Calculated properties

compound  space group  theory  volume [Å³/atom]
trigonal InGaSe₂  P3̄m1, #164  MACE-MPA-0+D3(BJ) (machine-learned potential)  27.5